Simulation summary

formula & case & method & remark & mean length of the bonds involved in the stretch [Å] & Cartesian interatomic force constant along the bond [eV/Å²] & band composition (share of the assigned motion) [%] \\
\hline
a-SiO$_2$ terminated by OH at an areal density of 4.1 nm⁻² & band of the Si-O stretch of OH bonded to Si (mixed with the motion of the slab's own bonds; Si-O stretch of O bonded to Mo and Si; the higher in wavenumber of 2 such; 4 modes per cell) at the reacting site after the step O-H* + O-MoOCl3* → (O)2MoOCl2* + HCl (earlier: MoOCl4 binds at O-H and loses Cl as HCl), 1.5 nm² cell & r2SCAN+rVV10 & one small patch, and a learned potential made the glass; the product may have lower forms & 1.611 & 29.5 & 56 \\